DFT results

crystal  space group  system  functional  remark  result
Ni3PO4F3  R3, #146  -  PBE+U  -  a-axis length 11.56 Å; lattice parameter c 4.230 Å
AuCu9In2  Cmmm, #65  at p = 6 GPa  DFT (PBE)  -  a-axis length 5.371 Å; unit-cell parameter b 16.05 Å; lattice parameter c 3.768 Å; volumetric mass density 10.21 g cm⁻³; mean nearest-neighbor separation 2.653 Å
As4N3F3  C2/m, #12  -  DFT (PBEsol)  doubtful  a-axis length 12.43 Å
Sc2InAlGaN5  Cm, #8  +1.5% isotropic strain within the (001) plane  DFT (PBE)  -  a-axis length 10.43 Å; unit-cell parameter b 3.159 Å; lattice parameter c 7.708 Å; volumetric mass density 5.517 g cm⁻³; mean nearest-neighbor separation 2.119 Å; shortest Ga nearest-neighbour distance 2.032 Å